compound & space group & system & theory & remark & result & measured \\
\hline
ZrSSe & P-6m2 & neutral S vacancy, 24-atom cell & GFN1-xTB (tight binding) & doubtful: it relaxed to a cell whose proportions differ from the given one's by over 8% & D(E) averaged from about 0.4 eV below to about 0.4 eV above E$_F$ 0.649 states/eV per atom & - \\
(110)-oriented Heusler Co$_2$VSi surface & - & 8.0 Å film & PW91 & - & magnetic moment 0.27 μB/atom & - \\
(111)-oriented Cu3Au-type Rh$_3$Hf surface & - & 9.1 Å film & SevenNet-0 (machine-learned potential) & - & specific surface energy 1.76 J/m^2 & - \\
(110)-oriented β-GaN surface & - & 6.4 Å film & DFT-LDA & - & electron affinity χ 4.47 eV & GaN (wurtzite, P63mc): electron affinity 4.1 eV (298 K) \\
B2GaAl2P5 & R3m & - & r2SCAN+rVV10 & - & conduction-band effective mass 0.37 m0 & - \\
Sc$_3$GaB$_2$N$_6$ & Cm & - & DFT (PBE) & - & volume per atom 11.6 Å³ per atom & - \\
LaYGeI2 & R3m & sheet, 1 layer & PBE+D3(BJ) & doubtful & E$_{vac}$ − E$_{VBM}$ 4.61 eV & - \\
(100)-oriented GeSiN$_2$O surface & P2$_1$ & 19.2 Å film & DFT-LDA & - & electron affinity χ 4.14 eV & - \\
(11$\bar{2}$0)-oriented ZnCdTe$_2$ surface & R3m & 9.0 Å film & HSE06@PBE & - & electron affinity χ 3.54 eV & - \\
baddeleyite-type TiO2 & P21/c & (001) surface, 4.9 Å film & DFT (PBE) & doubtful: it includes the strain energy of another functional's geometry & specific surface energy 0.49 J/m^2 & TiO2 (rutile, P42/mnm): mean surface energy 2.2 J/m² (anhydrous surface) \\
antiperovskite AlMn$_3$N & Pm$\bar{3}$m & - & r2SCAN meta-GGA & - & D(E) averaged from about 0.4 eV below to about 0.4 eV above E$_F$ 0.518 states/eV per atom; degree of spin polarisation around E$_F$ -57.76 %; largest local spin magnetic moment μ$_{spin}$ 3.203 Bohr magnetons & - \\
marcasite RuP$_2$ & - & - & DFT (PBEsol) & - & theoretical largest E$_g$ near the Fermi energy 0.489 eV; theoretical ε(lowest unoccupied) − ε(highest occupied) 0.489 eV & optical gap 1.0 eV (298 K, approximate, sintered sample, diffuse reflectance) \\
C40 NbSi2 & P6422 & - & DFT (PBEsol) & - & D(E) averaged from about 0.2 eV below to about 0.2 eV above E$_F$ 0.390 states/eV per atom & - \\
(111)-oriented fluorite-type NiSi$_2$ surface & - & 6.3 Å film & r2SCAN meta-GGA & - & D(E) averaged from about 0.2 eV below to about 0.2 eV above E$_F$ 0.424 states/eV per atom & - \\
WMo3 & Cmmm & (010) surface, 6.7 Å film & WC & doubtful: it includes the strain energy of another functional's geometry & specific surface energy 3.37 J/m^2 & - \\
TiHfN$_2$ & P4/mmm & carbon-for-nitrogen substitution (next to 2 Hf and 4 Ti), 6.25% C & DFT (PBE) & - & D(E) averaged from about 0.4 eV below to about 0.4 eV above E$_F$ 0.383 states/eV per atom & - \\
In$_2$Zn$_2$CdO$_6$ & R3m & magnesium-for-zinc substitution (site 1 of 2), 1 in 8 & PET-OMat-S (machine-learned potential) & - & energy of substitution -2.52 eV & - \\
(001)-oriented SnCdLa$_2$O$_6$ surface & P2$_1$/c & 9.0 Å film & MACE-MPA-0+D3(BJ) (machine-learned potential) & - & specific surface energy 1.12 J/m^2 & - \\
C & Fd$\bar{3}$m & - & DFT-LDA & - & bulk modulus B 463 GPa & bulk modulus 440 GPa (diamond) \\
SrAg2 & Imma & (110) surface, 4.1 Å film & PET-OMat-S (machine-learned potential) & - & specific surface energy 0.64 J/m^2 & - \\
(110)-oriented anatase HfO$_2$ surface & I4$_1$/amd & 7.1 Å film & DFT (PBE) & - & E$_{vac}$ − E$_{VBM}$ 5.93 eV & - \\
(001)-oriented WTa$_2$Si$_6$ surface & C222 & 19.6 Å film & DFT (PBE) & - & D(E) averaged from about 0.2 eV below to about 0.2 eV above E$_F$ 0.490 states/eV per atom & - \\
(100)-oriented RuSeTe surface & Pmn2$_1$ & 9.8 Å film & DFT (PBE) & - & mean nearest-neighbour distance 2.476 angstrom; z$_{max}$ − z$_{min}$ of the slab's atomic positions 8.088 angstrom; shortest interatomic distance 2.351 angstrom & - \\
MgIn3 & R-3m & - & r2SCAN meta-GGA & - & theoretical E$_{gap}$ 0.00 eV & - \\